First-principles data

With DFT-r2SCAN, we obtain for Li2Ru2Ge2B (I4mm, tetragonal) an E_form of -0.26 eV atom⁻¹.